Compound  Space group  Theory  Remark  Result
AuMg2LaGe  I4mm, tetragonal  r²SCAN  -  mean atoms-in-molecules (AIM) charge on La 1.55 e; mean atoms-in-molecules (AIM) charge on Mg 1.49 e; mean atoms-in-molecules (AIM) charge on Au -2.48 e; mean atoms-in-molecules (AIM) charge on Ge -2.05 e
C6H4F2O  P212121, orthorhombic  r²SCAN+rVV10  -  EFG tensor eigenvalue Vzz for O 15.6 ×10²¹ V/m²; ηQ(O) 0.94; magnitude of e²qQ/h at the O site 9.63 MHz; highest zero-field quadrupole resonance frequency of the O nuclei 2.57 MHz
GaAmTeO6  P-31c  r²SCAN shifted to the HSE06 gap  -  ordinary index no at 589 nm (E ⊥ c) 1.91; n (E ∥ c, λ = 589 nm) 1.93
C7H11NO4  P21, monoclinic  r²SCAN+rVV10  -  E above hull 184 meV/atom; cohesive energy of the solid 4.61 eV/atom; calculated density 1.62 g/cm^3
KInSiSe2S  C2/m  r²SCAN+rVV10  -  magnitude of e²qQ/h at the In site 135 MHz; highest zero-field quadrupole resonance frequency of the In nuclei 22.5 MHz; EFG tensor eigenvalue Vzz for Si 1.91 ×10²¹ V/m²; ηQ(Si) 0.71; EFG tensor eigenvalue Vzz for S -11.3 ×10²¹ V/m²; ηQ(S) 0.70
Sc4Cu3Ba3O12  I4/mcm, tetragonal  HSE06  -  calculated band gap 2.97 eV
Pb2Br3F  C2/m, monoclinic  r²SCAN shifted to the HSE06 gap+SOC  -  static index of refraction (electronic only) 2.21; high-frequency dielectric constant ε∞ 4.86; refractive index at a wavelength of 589 nm 2.33; birefringence in the long-wavelength limit 0.016; birefringence value (Δn) at λ = 589 nm 0.019; Abbe's number 12
SnAuAs  C2, monoclinic  HSE06  -  calculated band gap 0.20 eV
Th3Ni3Sn4  I-43d  r²SCAN  -  mean atoms-in-molecules (AIM) charge on Th 1.61 e; mean atoms-in-molecules (AIM) charge on Ni -0.89 e; mean atoms-in-molecules (AIM) charge on Sn -0.54 e
PdNiBi2O6  P21/c, monoclinic  r²SCAN+U  -  electron effective mass in a direction tilted 6 degrees from the c axis 1.1 mₑ; electron eff. mass (6° off the (100) normal) 1.3 mₑ; electron mass parallel to the b-axis 1.4 mₑ
TiPdB  Cmcm  r²SCAN  -  ωp 4.91 eV; Fermi velocity vF (rms) 5.01 ×10⁵ m/s; ρ0λ product 11.5 ×10⁻¹⁶ Ω m²; smallest principal plasma frequency 2.12 eV; Drude plasma energy (maximum over directions) 5.92 eV; best-axis ρλ 7.78 ×10⁻¹⁶ Ω m²
IrLa2Ge2  C2/m, monoclinic  r²SCAN  -  mean atoms-in-molecules (AIM) charge on La 1.44 e; mean atoms-in-molecules (AIM) charge on Ir -1.46 e; mean atoms-in-molecules (AIM) charge on Ge -0.70 e
CsMnO4  Pnma  r²SCAN  -  calculated band gap 2.44 eV
NpIn2CsI6  R3, rhombohedral  r²SCAN+U  -  EFG tensor eigenvalue Vzz for Cs 2.20 ×10²¹ V/m²; ηQ(Cs) 0.00; magnitude of e²qQ/h at the Cs site 0.183 MHz; highest zero-field quadrupole resonance frequency of the Cs nuclei 0.039 MHz
PtTlNaO4  Imma, orthorhombic  r²SCAN  -  E above hull 49 meV/atom; cohesive energy of the solid 3.90 eV/atom; calculated density 8.15 g/cm^3; formation energy per atom including spin-orbit coupling -1.012 eV/atom
Co2ZrHf3  Pmc21, orthorhombic  r²SCAN  -  reflectivity for light of wavelength 450 nm 53 %; reflectivity for light of wavelength 550 nm 50 %; reflectivity for light of wavelength 633 nm 51 %; reflectivity for light of wavelength 650 nm 52 %
Pd5Zr4Ca  P4/mmm, tetragonal  r²SCAN  -  electron occupation of the 4d subshell per zirconium atom 2.9; centroid of the occupied Zr 4d PDOS (EF = 0) -2.48 eV; electron occupation of the 4d subshell per palladium atom 9.2; centroid of the occupied Pd 4d PDOS (EF = 0) -3.74 eV
BiSrBS4  C2/m, monoclinic  r²SCAN+rVV10  -  average volume per atom 23.0 Å3/atom
Bi4Pt3Rh  P2/m, monoclinic  r²SCAN  -  density of states at the Fermi energy 0.44 per eV per atom
TiTa5Fe6  Immm  r²SCAN  -  E_form -0.08 eV/atom
Ga2NiY2  C2/m, monoclinic  r²SCAN  -  46 component of the elastic stiffness tensor in Voigt notation 13.1 GPa
Co4EuCeSi4  P4/mmm, tetragonal  r²SCAN  -  Co–Si nearest-neighbor distance 2.27 Å; Ce–Co nearest-neighbor distance 3.10 Å; Eu–Si nearest-neighbor distance 3.12 Å
InNa2  C2221, orthorhombic  r²SCAN  metallic, and in good metals electrons carry most of the heat  bulk/shear modulus ratio 1.76; longitudinal acoustic velocity 3.10 km/s; speed of sound (transverse waves) 1.76 km/s; average sound velocity 1.96 km/s; ΘD 189 K; minimum phonon thermal conductivity 0.39 W/(m·K)
CuSnIrS4  Imma  r²SCAN shifted to the HSE06 gap  -  refractive index n along [100] at λ = 589 nm 3.59; nb(589 nm) 3.72; n (E ∥ c, λ = 589 nm) 3.60